Computed values

r²SCAN gives an H atom (neighbours Zn at 1.65 Å (which has 3 O), In at 1.90 Å (5 O); nearest O at 2.66 and 2.86 Å) at an O vacancy holding two H (charge 0; as two H on metals; the missing O was bonded to 2 In and 1 Zn; nearest metals Zn at 2.0 Å, In at 2.2 Å, In at 2.5 Å, Zn at 2.7 Å and In at 3.5 Å) in a-In-Zn-O (cation ratio In:Zn = 5:1) (remark: such values missed their lab check, which had only other elements; a learned potential made the glass; includes a lasting rearrangement of the glass) a ²H NMR quadrupolar coupling parameter C_Q of 0.058 MHz and a quadrupole asymmetry parameter η of 0.49.

r²SCAN gives an H atom (of a hydroxyl; nearest O at 0.982 and 1.79 Å; its O has Zn at 1.97 Å (which has 4 O), Zn at 2.00 Å (4 O), Zn at 2.38 Å (4 O)) at interstitial H (charge +1; as a hydroxyl; nearest metals Zn at 2.3 Å, Zn at 2.4 Å, Ga at 2.8 Å, Zn at 3.1 Å and Ga at 3.2 Å) in amorphous In-Ga-Zn oxide (In:Ga:Zn = 1:1:2) (remark: such values missed their lab check, which had only other elements; a learned potential made the glass) a ²H NMR quadrupolar coupling parameter C_Q of 0.246 MHz and a quadrupole asymmetry parameter η of 0.11.

HSE06 on r²SCAN geometries predicts that an H atom (neighbours Ga at 1.55 Å (which has 3 O); nearest O at 2.68 and 2.72 Å) at interstitial H (charge -1; as H on metal; nearest metals Ga at 1.6 Å, Ga at 3.3 Å, Ga at 3.4 Å, Ga at 3.5 Å and Ga at 3.5 Å) in a-Ga-Zn-O (cation ratio Ga:Zn = 2:1) (remark: such values missed their lab check, which had only other elements; a learned potential made the glass; usually not the lowest form at this charge) has a ²H NMR quadrupolar coupling parameter C_Q of 0.076 MHz and a quadrupole asymmetry parameter η of 0.01.

HSE06 on r²SCAN geometries predicts that an H atom (neighbours Zn at 1.79 Å (which has 3 O), In at 1.90 Å (5 O); nearest O at 2.48 and 2.63 Å) at an O vacancy holding one H (charge -1; as H on metal; the missing O was bonded to 1 In, 1 Ga and 1 Zn; nearest metals Ga at 1.5 Å, In at 1.8 Å, Zn at 2.3 Å, In at 3.4 Å and Ga at 3.6 Å) in amorphous In-Ga-Zn oxide (In:Ga:Zn = 1:4:1) (remark: such values missed their lab check, which had only other elements; a learned potential made the glass; metals trap two of the electrons, and in HSE06 such forms are almost never as stable as charge +1) has a ²H NMR quadrupolar coupling parameter C_Q of 0.038 MHz and a quadrupole asymmetry parameter η of 0.81.